{"compound": "CaLa₂Se₄", "space_group": "P2/m, monoclinic", "system": "T = 300 K", "method": "r2SCAN+rVV10", "lattice thermal conductivity within one 100 nm grain (a) [W/(m K)]": 2.0, "lattice thermal conductivity within one 100 nm grain (b) [W/(m K)]": 2.9, "lattice thermal conductivity within one 100 nm grain (c) [W/(m K)]": 1.6}